## non-crystalline In-Ga oxide of metal composition In:Ga = 1:5, Ga atom (bonded to 4 O; 3.05 Å from the defect) at an O vacancy (charge 0; the missing O was bonded to 4 Ga; nearest metals Ga at 1.9 Å, Ga at 1.9 Å, Ga at 2.4 Å, Ga at 2.8 Å and Ga at 3.1 Å)
r2SCAN meta-GGA results
remark: not checked against measurements; a learned potential made the glass; includes a lasting rearrangement of the glass; with the core hole its sign may differ
initial-state Ga 1s binding-energy shift (relative to its element's mean in the defect-free film): -0.26 eV
initial-state Ga 1s binding-energy shift (relative to the same atom without the defect): -0.06 eV